Calculated properties

ordered AlAs0.25Sb0.75 (I-42m), neutral As_Al defect (site 2 of 2), 32-atom cell, from the pure elements | optB86b-vdW (remark: doubtful: it includes the strain energy of another functional's geometry) | E_form 1.6 eV
Pt6PdAl (P4/mmm), neutral Pt_Al defect, 32-atom cell, from the pure elements | DFT-PBEsol | E_form 2.7 eV